PW6B95-D3(BJ)//ωB97X-D3(BJ) gives the gas-phase ligand exchange Ir(acac)(CO)2 + SiH3N(CH3)2 → Ir(N(CH3)2)(CO)2 + SiH3OC(CH3)(CHC(CH3)(O)) (acac: acetylacetonate) (remark: not checked against measurements) a molar reaction enthalpy Δ_rH at T = 298 K of 123.3 kJ mol⁻¹.